Within DFT (r2SCAN), ScAm(BO₃)₂ (R-3) is found to have a ΔH_f of -3.13 eV per atom.

Within DFT (r2SCAN), BiSc₆S₃ (P2₁/m) is found to have a ΔH_f of -1.38 eV per atom.

Within DFT (r2SCAN), SrIn₅Al (P4/mmm) is found to have a ΔH_f of -0.21 eV per atom.

Within r2SCAN+rVV10, HfTiCBr₂ (P3m1) is found to have a ΔH_f of -1.33 eV per atom.

Cu₆PaO₈Cl (Fm-3m) was studied in DFT (r2SCAN), where its ΔH_f equals -1.47 eV per atom.

Within DFT (r2SCAN), Y₃Mg₃ZnGa₂ (P-62m) is found to have a ΔH_f of -0.52 eV per atom.

LaIrAuGe₂ (P4/nmm) was studied in DFT (r2SCAN), where its ΔH_f equals -0.80 eV per atom.

Within DFT (r2SCAN), Pd₁₃Ga₅ (C2/m) is found to have a ΔH_f of -0.56 eV per atom.

Fe₂B₇ (Pbam) was studied in DFT (r2SCAN), where its ΔH_f equals -0.10 eV per atom.

Within DFT (r2SCAN), ordered Zr₀.₅Ti₀.₅W₂ (F-43m) is found to have a ΔH_f of -0.04 eV per atom.

Within DFT (r2SCAN), Ca₄RhO₆ (R-3c) is found to have a ΔH_f of -2.61 eV per atom.

Within DFT (r2SCAN), CuAg₃Au₂ (P-1) is found to have a ΔH_f of -0.01 eV per atom.